Q: What does r²SCAN give for the monoclinic GdCu$_{2}$O$_{4}$(110) surface (space group C2/c) (half a plane of Cu termination above GdO, from the bulk band edges)?
A: The electron affinity is 4.9 eV.